Compound & Space group & System & Method & Remark & Defect–dislocation binding energy at E$_{F}$ = E$_{V}$ + 0.09 eV, positive for attraction [eV] & Defect–dislocation binding energy at E$_{F}$ = E$_{V}$ + 0.97 eV, positive for attraction [eV] \\
\hline
Si & Fd-3m & In on Si's site at the 90° Shockley partial, Burgers vector 1/6⟨112⟩, line along ⟨110⟩, glide plane (111), core structure: glide set, with the double-period reconstruction, one defect per 15.4 Å of line & HSE06 on r²SCAN geometries & the same calculation in r2SCAN missed its lab check & 0.76 & 0.77 \\